Calculated properties

r2SCAN meta-GGA gives La3Pd7P4 (C2/m) a P 3p orbital occupancy per atom of 3.7 and an occupied P 3p band center relative to the Fermi level of -3.62 eV. r²SCAN+rVV10 gives La3NTeSe (P21/m) a La 5d orbital occupancy per atom of 1.8, an occupied La 5d band center relative to the Fermi level of -2.83 eV, a La 4f orbital occupancy per atom of 0.2, an occupied La 4f band center relative to the Fermi level of -2.53 eV, a N 2p orbital occupancy per atom of 3.8 and an occupied N 2p band center relative to the Fermi level of -2.84 eV. r²SCAN+U predicts that CuMnFeO4 (P4122) has an O 2p orbital occupancy per atom of 5.1 and a centroid of the occupied O 2p PDOS (E_VBM = 0) of -4.63 eV. r²SCAN+rVV10 predicts that C10H6F3N (P212121) has a F 2p orbital occupancy per atom of 5.1 and a centroid of the occupied F 2p PDOS (E_VBM = 0) of -5.87 eV.